Computed values

LAK gives SiO2 in P6422, hexagonal a theoretical band gap of 6.03 eV. Measurements on SiO2 (α-quartz, P3121) find a band gap of 8.9 eV.

HSE06@PBE predicts that ZrGeSi2O8 in C2, monoclinic has a theoretical band gap of 6.50 eV.

PBE0 gives InScY2N4 in I4/mmm, tetragonal (biaxially strained by +1% in the (110) plane) a theoretical band gap of 1.85 eV.

PBE+D4 predicts that Cs4ClBr3 in Cmmm, orthorhombic (biaxially strained by -1% in the (001) plane) has a theoretical band gap of 4.38 eV.

PBEsol gives rock-salt TiO a theoretical band gap of 0.00 eV.

HSE06 predicts that Al2BiScO6 in P4/mmm, tetragonal has a theoretical band gap of 3.44 eV.

WC gives NiCo7 in Pmm2, orthorhombic (biaxially strained by -1.5% in the (001) plane) a theoretical band gap of 0.00 eV.

GW (G₀W₀@LDA) gives Mo2SSe2Te in P3m1, trigonal (remark: doubtful) a theoretical band gap of 0.80 eV.

PBEsol predicts that Be3Cd3SSe5 in P3m1, trigonal ((0001) plane strained biaxially by -4.5%, remaining dimensions unchanged) has a theoretical band gap of 0.53 eV.

GW (G₀W₀@PBE) gives zinc-blende BeSe a theoretical band gap of 3.74 eV. Experiment gives BeSe (F-43m) a band gap of 4.2 eV.

PBEsol gives pyrochlore Ta2Cd2O7 (biaxially strained by -3% in the (001) plane) a theoretical band gap of 1.89 eV. Experimentally, unstrained Ta2Cd2O7 (Fd-3m) has a band gap of 3.35 eV.

HSE06@PBE predicts that In5AlP6 in Pm has a theoretical band gap of 1.44 eV.